DFT results

formula  space group  case  method  remark  a_iso(¹⁷O) [MHz]  b(¹⁷O) in A∥ = a + 2b [MHz]  ¹⁷O quadrupolar coupling constant CQ [MHz]  quadrupolar asymmetry parameter ηQ  local spin population from Voronoi analysis [electrons]  s contribution to the site's PAW-sphere spin magnetisation [electrons]
quartz (silicon(IV) oxide)  P3_221  Cu_i-Al_Si pair, charge -1, spin 1/2, about C2 symmetry, nucleus: O with 2 Si at 1.59 to 1.65 Å, 3.54 Å from the atom with the most spin, mean of 2 alike  HSE06  this charge is never the stable one  -11.5  -1.90  -5.49  0.42  0.013  0.001